* hexagonal Ni2SnZr [No. 194], (11-20) surface plane, 10.6 Å thick: r2SCAN average nearest-neighbor distance 2.575 Å, film thickness (nucleus to nucleus) 8.924 Å, shortest interatomic contact 2.491 Å
* triclinic Ge3Si4Sn7 [No. 1], neutral missing germanium atom (site 1 of 3), 42-atom supercell, referenced to the pure elements: r2SCAN (remark: doubtful: a label or description may not fit the structure that was computed) energy of formation 2.27 eV
* Mo3Ni2N [P4132], neutral Ni vacancy, 24-atom cell: LDA (remark: doubtful: the average over energy may be far from the value at the Fermi level itself, and can even change the other way) D(E) averaged from about 0.4 eV below to about 0.4 eV above EF 0.680 states/eV per atom
* monoclinic CsFeI3 [No. 12]: PBEsol volume 40.5 Å³ per atom
* tetragonal AgBaFS [No. 129], (1 0 0) surface plane, 8.4 Å thick: r2SCAN surface energy σ 0.67 J/m2
* tetragonal Pd3Pt12Ru [No. 123]: HSE06 D(E) averaged from about 0.4 eV below to about 0.4 eV above EF 1.056 states/eV per atom
* Cr5Ge3C [P63/mcm], B substituting for C, 25% B: optB88-vdW D(E) averaged from about 0.4 eV below to about 0.4 eV above EF 0.964 states/eV per atom, spin polarization near the Fermi level -1.17 %, total magnetization of the cell 12.6 μ_B, maximum local spin moment 0.747 μ_B
* CuHg2GaS4 [I-4]: r2SCAN lattice parameter along the a axis 5.665 Å, unit-cell parameter c 10.96 Å
* tetragonal F4La2S2Sr [No. 139]: r2SCAN lattice parameter along the a axis 4.062 Å, unit-cell parameter c 19.75 Å
* Pt2Cu4Al9 [R3], neutral Al vacancy (site 4 of 5), 30-atom cell: r2SCAN mean outward displacement of first-shell atoms from the defect site -0.040 Å, largest host-atom relaxation distance 0.138 Å
* Cs2SnZn2Te4 [P-1], neutral Cs vacancy, 27-atom cell: HSE06 theoretical max. energy gap near EF 0.894 eV, theoretical HOMO-LUMO gap 0.000 eV
* rhombohedral La2MgMnO6 [No. 148], (11-20) surface plane, 8.2 Å thick: HSE06 E_vac − E_CBM 3.81 eV